Mg3La3Pt2Pd (P-62m), (10-10) surface, 6.6 Å film
functional: DFT-r2SCAN
workfunction: 2.68 eV

YbAuSb (P6₃mc), (101̄0) surface plane, 4.0 Å slab
functional: DFT-r2SCAN
workfunction: 3.90 eV